First-principles data

SnU2N2 (I4/mmm), Mössbauer hyperfine parameters of 119Sn; DFT (r2SCAN); Sn IS vs. CaSnO3 or SnO2: 2.10 mm/s; Sn quadrupole splitting: 1.10 mm/s; tin electric field gradient (Vzz): -13.3 ×10²¹ V/m²; asymmetry parameter of the electric field gradient at Sn: 0.00
Ta6S (P-1); DFT (r2SCAN); tantalum 5d occupation number per atom: 4.0; Ta 5d-band center vs. EF (occupied states): -2.18 eV; sulfur 3p occupation number per atom: 4.3; S 3p-band center vs. EF (occupied states): -6.95 eV
Fe8MnY3 (R3m); DFT (r2SCAN); atomic volume: 15.8 Å³/atom
TaK2SbO6 (Fm-3m); r2SCAN with spin–orbit coupling; spin-orbit splitting energy Δ0 of the valence band: 0.019 eV; SOC-induced valence-band spin splitting: 0.00 meV; linear spin-splitting coefficient for holes: 0.00 eV Å; conduction-band spin splitting: 0.00 meV; CB spin-splitting coefficient α: 0.00 eV Å